Computed values

V3TcO6 (R3)
functional: r2SCAN+U
ΔH<sub>f</sub>: -2.3 eV atom⁻¹

InTi<sub>8</sub>Sn<sub>7</sub>F<sub>48</sub> (indium titanium tin fluoride) (Cmmm)
functional: r²SCAN
ΔH<sub>f</sub>: -3.2 eV atom⁻¹

Mg<sub>11</sub>BeSnSi<sub>11</sub>As<sub>24</sub> (P1)
functional: r2SCANh
ΔH<sub>f</sub>: -0.4 eV atom⁻¹

Pd-Zn compound Pd<sub>3</sub>Zn<sub>23</sub> (R3m)
functional: r²SCAN
ΔH<sub>f</sub>: -0.2 eV atom⁻¹

Zn<sub>4</sub>B<sub>6</sub>O<sub>13</sub> (I-43m)
functional: r2SCAN+rVV10
ΔH<sub>f</sub>: -2.3 eV atom⁻¹

ScHf<sub>2</sub>ZrC<sub>2</sub>N<sub>2</sub> (R-3m)
functional: r²SCAN
ΔH<sub>f</sub>: -1.6 eV atom⁻¹

ScZr2Al (I4/mmm)
functional: r²SCAN
ΔH<sub>f</sub>: -0.3 eV atom⁻¹

La4Mn3O12 (P21/c)
functional: r²SCAN
ΔH<sub>f</sub>: -3.0 eV atom⁻¹

Ti-Ni-Pt-Zn compound TiNiPt<sub>3</sub>Zn<sub>3</sub> (Pm)
functional: r²SCAN
ΔH<sub>f</sub>: -0.6 eV atom⁻¹

Ti<sub>9</sub>C<sub>4</sub>O<sub>2</sub> (P-3c1)
functional: r²SCAN
ΔH<sub>f</sub>: -1.3 eV atom⁻¹

NiZr<sub>19</sub>Br<sub>19</sub> (nickel zirconium bromide) (R-3)
functional: r2SCAN+rVV10
ΔH<sub>f</sub>: -1.1 eV atom⁻¹

Na<sub>6</sub>(CO<sub>3</sub>)<sub>2</sub>S (P-1)
functional: r²SCAN
ΔH<sub>f</sub>: -1.7 eV atom⁻¹

In<sub>2</sub>HfN<sub>2</sub> (indium hafnium nitride) (P-3m1)
functional: r²SCAN
ΔH<sub>f</sub>: -0.7 eV atom⁻¹

IrN<sub>6</sub>F (Pnma)
functional: r2SCAN+rVV10
ΔH<sub>f</sub>: -0.2 eV atom⁻¹

LaBe<sub>3</sub>CoAlO<sub>7</sub> (P31c)
functional: r2SCAN+U
ΔH<sub>f</sub>: -2.9 eV atom⁻¹

Fe-Co-Be compound FeCo<sub>2</sub>Be (Fm-3m)
functional: r²SCAN
ΔH<sub>f</sub>: -0.1 eV atom⁻¹

Pd-Pt-Sn compound Pd<sub>4</sub>Pt<sub>4</sub>Sn (I4/mmm)
functional: r²SCAN
ΔH<sub>f</sub>: -0.2 eV atom⁻¹

SrCu<sub>2</sub>Si (strontium copper silicide) (Pmmn)
functional: r²SCAN
ΔH<sub>f</sub>: -0.3 eV atom⁻¹

nickel diphosphide (Pnnm)
functional: r²SCAN
ΔH<sub>f</sub>: -0.4 eV atom⁻¹
expt.: NiP2 (C2/c): formation enthalpy -129.3 kJ/mol (298 K, relative to white phosphorus)

Rb-Ti-In-Bi compound Rb<sub>2</sub>Ti<sub>3</sub>InBi<sub>4</sub> (R-3m)
functional: r2SCAN+rVV10
ΔH<sub>f</sub>: -0.4 eV atom⁻¹

Na<sub>20</sub>Ag<sub>3</sub>InGe<sub>8</sub>Se<sub>28</sub> (P1)
functional: HSEsol
ΔH<sub>f</sub>: -0.8 eV atom⁻¹

TlLuO2 (R-3m)
functional: r2SCAN+rVV10
ΔH<sub>f</sub>: -2.6 eV atom⁻¹

Mg15BeSn16P32 (P-4)
functional: r2SCANh
ΔH<sub>f</sub>: -0.4 eV atom⁻¹

ThW<sub>6</sub>Se<sub>6</sub>S<sub>2</sub> (R-3)
functional: r2SCAN+rVV10
ΔH<sub>f</sub>: -0.7 eV atom⁻¹

Zn<sub>2</sub>CrO<sub>4</sub> (zinc chromium oxide) (P4<sub>1</sub>22)
functional: r²SCAN
ΔH<sub>f</sub>: -1.8 eV atom⁻¹

Si15As16P2S15 (P1)
functional: rev-vdW-DF2
ΔH<sub>f</sub>: -0.2 eV atom⁻¹

Mg2HfZrO6 (R3)
functional: HSE06
ΔH<sub>f</sub>: -3.2 eV atom⁻¹

Zr<sub>2</sub>As (zirconium arsenide) (P4/nmm)
functional: r2SCAN+rVV10
ΔH<sub>f</sub>: -0.8 eV atom⁻¹

BSI (Pca21)
functional: r2SCAN+rVV10
ΔH<sub>f</sub>: -0.3 eV atom⁻¹

SeO2 (P212121)
functional: r2SCAN+rVV10
ΔH<sub>f</sub>: -0.7 eV atom⁻¹
expt.: SeO2 (P42/mbc): formation enthalpy -230 kJ/mol (298 K)

Ge<sub>4</sub>Se<sub>7</sub>F<sub>2</sub> (C2)
functional: r2SCAN+rVV10
ΔH<sub>f</sub>: -0.7 eV atom⁻¹

LuWO<sub>4</sub> (lutetium tungsten oxide) (P2/c)
functional: r2SCAN+U
ΔH<sub>f</sub>: -3.0 eV atom⁻¹